ordered Sn0.5Ge0.5Se (No. 26); r²SCAN+rVV10; net magnetization 0.00 μB per atom
NaTa4Ni20Cu4Te4 (I4/mmm); r²SCAN+rVV10; bulk modulus B 91 GPa
La5LuSi12N22 (No. 104); HSE06; net magnetization 0.00 μB per atom
Ag2HgTiO4 (No. 13); HSE06; ΔHf -1.23 eV per atom